Calculated properties

At the DFT (r2SCAN) level, the 193Ir Mössbauer resonance in tetragonal LaSc$_2$Ir$_2$ (I4/mmm) shows a δ(Ir) relative to metallic Ir of 2.53 mm/s.
According to DFT (r2SCAN), the 193Ir Mössbauer resonance in orthorhombic YIrAl$_4$ (Pmma) has a δ(Ir) relative to metallic Ir of 0.80 mm/s.